Simulation summary

Q: What does r2SCAN give for a substitutional fluorine impurity (F_O) in amorphous InGaZnO4 (EF at CBM, vs. ½F2 and ½O2, original O-site coordination: 1 Zn (1.91 Å) + 3 In (2.09, 2.18, 2.27 Å)) (remark: a learned potential made the glass; not checked against measurements; one site in one model)?
A: The E_f (q = +1) is -0.65 eV.

Task: estimate the RPBE//rev-vdW-DF2 result for the CH2/Ru(0001) adsorption system (remark: the same calculation in rev-vdW-DF2 missed its lab check).
Answer: ΔE_form (ref. CH4(g) and H2(g)) 0.94 eV

Task: estimate the RPBE//rev-vdW-DF2 result for CH3C(CH2)(CH3)NH2 adsorbed on Mo(110) (remark: the same calculation in rev-vdW-DF2 missed its lab check).
Answer: formation energy (gas-phase references: CH4, NH3, H2) 3.30 eV